BiMgO3 (R-3), (11-20) surface, 11.1 Å thick | LDA | E_vac − E_VBM 6.25 eV
Mn3PtS8 (R-3m), atomically thin sheet, 2-layer stack | rVV10 | E_vac − E_VBM 6.10 eV
CdHg2STe2 (Imm2), (100) surface, 6.7 Å film | rev-vdW-DF2 | E_vac − E_VBM 5.08 eV
F2Mg, thin film exposing the (110) face, ca. 10 Å thick, outermost fluorine exchanged for bromine | TASK | E_vac − E_VBM 5.16 eV
Cl6CsLiTe (P312), (11-20) surface, 9.9 Å thick | WC | E_vac − E_VBM 6.20 eV
GaB2As2Sb (Imm2), (100) surface, 3.5 Å film | mBEEF | E_vac − E_VBM 5.39 eV
GaTe (R-3m), atomically thin sheet, 3-layer stack | LDA | E_vac − E_VBM 4.97 eV; vs experimental value: GaTe (C2/m): ionisation energy = 4.95 eV
CdZn4Se2Te3 (R3m), (11-20) surface, 8.4 Å film | LDA | E_vac − E_VBM 5.51 eV
LaO4Y (Cm), (0 1 0) surface, 7.9 Å thick | EV93 | E_vac − E_VBM 3.46 eV
cubic BaF2 (Fm-3m), (110) surface, 4.3 Å film | r²SCAN+rVV10 | E_vac − E_VBM 7.18 eV
TiS2I2 (C2/m), sheet, 3 layers | TASK | E_vac − E_VBM 6.08 eV
In5N3P2 (R3m), (11-20) surface, 5.6 Å thick | LDA | E_vac − E_VBM 5.26 eV